Crystal  System  Functional  Remark  log10 of the backward rate constant in s⁻¹, including ZPE correction, at 125 °C  log10 of the backward rate constant in s⁻¹, including ZPE correction, at 400 °C
Si_3≡C• defect near the interface of SiO2 on the polar faces of 4H-SiC  0.8 Å into the 4H-SiC from interface 2, the C face, (000-1), of 4H-SiC against SiO2, total charge 0, reaction: C-H + H2O → C-OH + H2  HISS + transition-state theory with a kT/h prefactor  one path at one site in one model; an end point may not be fully relaxed; not checked against measurements  -40.2  -18.3